Simulation summary

saddle point for the gas-phase SnH₃Cl + SiH₄ → SnH₄ + SiH₃Cl ligand-exchange reaction, singlet path by ωB97X-D3(BJ) -> Si-Cl distance (forming bond) 2.40 Å, Si-Cl Mayer bond order (forming bond) 0.60